Simulation summary

r2SCAN with semicore states predicts that an O atom (bonded to 3 In at 2.12 to 2.17 Å) in amorphous In2O3 (a-In2O3) (defect-free, quenched sample 6) (remark: such values missed their lab check; a learned potential made the glass) has a ¹⁷O quadrupolar coupling constant C_Q of 4.90 MHz.

r2SCAN gives an O atom (bonded to 2 In and 2 Zn; 3.80 Å from the defect) at an O vacancy (charge 0; the missing O was bonded to 2 In, 1 Ga and 1 Zn; nearest metals In at 1.7 Å, Ga at 1.8 Å, Zn at 2.2 Å, In at 2.4 Å and In at 3.4 Å) in amorphous In-Ga-Zn-O (In:Ga:Zn = 3:2:1) (remark: such values missed their lab check; a learned potential made the glass) a ¹⁷O quadrupolar coupling constant C_Q of -1.73 MHz and an EFG asymmetry parameter η of 0.67.

HSE06 on r2SCAN geometries predicts that an O atom (of a hydroxyl; neighbours Zn at 1.94 Å (which has 4 O), Zn at 2.05 Å (4 O), Zn at 2.25 Å (3 O); H at 0.969 Å; 0.97 Å from the defect) at interstitial H (charge -1; as a hydroxyl; nearest metals Zn at 2.3 Å, Zn at 2.4 Å, Zn at 2.4 Å, Zn at 2.7 Å and Ga at 2.9 Å) in non-crystalline Ga-Zn oxide of metal composition Ga:Zn = 1:2 (remark: such values missed their lab check; a learned potential made the glass; it may ionize in a larger cell; metals trap two of the electrons, and in HSE06 such forms are almost never as stable as charge +1; includes a lasting rearrangement of the glass) has a ¹⁷O quadrupolar coupling constant C_Q of -5.89 MHz and an EFG asymmetry parameter η of 0.70.

r2SCAN with semicore states gives an O atom (bonded to 2 Ga and 1 Zn at 1.85 to 1.91 Å) in non-crystalline Ga-Zn oxide of metal composition Ga:Zn = 2:1 (defect-free, quenched sample 6) (remark: such values missed their lab check; a learned potential made the glass) a ¹⁷O quadrupolar coupling constant C_Q of 5.45 MHz.